V2CuGa (space group P21/m)
functional: DFT-PBEsol
compression modulus: 163 GPa

Mg4PtSn (space group R-3m)
functional: PET-MAD-S 1.6 (machine-learned potential)
compression modulus: 55 GPa

CdHg3S2Te2 (space group R3m)
functional: MACE-MPA-0+D3(BJ) (machine-learned potential)
compression modulus: 43 GPa

K4InCl5 (space group I4/m)
functional: PET-OMAD-S (machine-learned potential)
compression modulus: 19 GPa

Zr2CoPt (space group Pmc21)
functional: DFT-r2SCAN
compression modulus: 162 GPa

Fe5Si (space group P-3m1)
functional: MACE-MPA-0 (machine-learned potential)
compression modulus: 191 GPa

MgBePo2 (space group P-4m2)
functional: DFT-HSE06
compression modulus: 40 GPa

In3GaAl2P6 (space group Cm)
functional: PET-OMAD-S (machine-learned potential)
compression modulus: 73 GPa

Cd4ZnTe5 (space group I-4)
functional: DFT-PBEsol
compression modulus: 43 GPa

ZrRu2SiGe (space group I4mm)
functional: HISS
compression modulus: 210 GPa

BeSiAs2 (space group Pmn21)
functional: DFT-PBEsol
compression modulus: 79 GPa

Ba2InSnAs (space group P21/m)
functional: DFT-r2SCAN
compression modulus: 26 GPa

Ti5Zn2Al (space group I4/mmm)
functional: DFT-PBEsol
compression modulus: 120 GPa

Cr2Ta2C3 (space group C2/m)
functional: PET-OMat-S (machine-learned potential)
compression modulus: 232 GPa

InAuZrTe3 (space group P21/m)
functional: SevenNet-l3i5 (machine-learned potential)
remark: doubtful: it relaxed to a cell whose proportions differ from the given one's by over 8%
compression modulus: 23 GPa

Nb6Mn7 (space group R-3m)
functional: DFT-r2SCAN
compression modulus: 239 GPa

Ta2Cr2O11 (space group R-3m)
functional: rVV10
compression modulus: 46 GPa

TaNb2W6Al3 (space group Immm)
functional: DFT-PBEsol
compression modulus: 227 GPa

Hf3N (space group P6322)
functional: DFT-PBEsol
compression modulus: 163 GPa

La8P4Se2S (space group C2/m)
functional: DFT-PBEsol
compression modulus: 71 GPa

TaCo2B4 (space group Immm)
functional: PET-OMat-S (machine-learned potential)
compression modulus: 293 GPa

K2Li3AgV2O8 (space group P-4)
functional: MACE-MPA-0+D3(BJ) (machine-learned potential)
compression modulus: 58 GPa

Al6N4AsP (space group Cm)
functional: MACE-MPA-0 (machine-learned potential)
compression modulus: 143 GPa

WCr3Al2C2 (space group P3m1)
functional: PET-OMat-S (machine-learned potential)
compression modulus: 177 GPa

GaAl2P3 (space group Cc)
functional: DFT-PBEsol
compression modulus: 86 GPa

Ti6In6PN2 (space group C2/m)
functional: PET-OMAD-S (machine-learned potential)
compression modulus: 101 GPa

Ag2Se2S (space group C2/m)
functional: PET-OMat-S (machine-learned potential)
compression modulus: 41 GPa

Ta3TiRh4Cu16 (space group P-43m)
functional: PET-OMat-S (machine-learned potential)
compression modulus: 178 GPa

MnFe2CoNi2 (space group P4/mmm)
functional: MACE-MPA-0 (machine-learned potential)
compression modulus: 117 GPa

Sc4Pd2Ag (space group R-3m)
functional: DFT-PBEsol
compression modulus: 92 GPa

Y2Ag2MgGa2 (space group C2/m)
functional: PET-MAD-S 1.6 (machine-learned potential)
compression modulus: 67 GPa

Sc3InS6 (space group R3)
functional: MACE-MPA-0 (machine-learned potential)
compression modulus: 76 GPa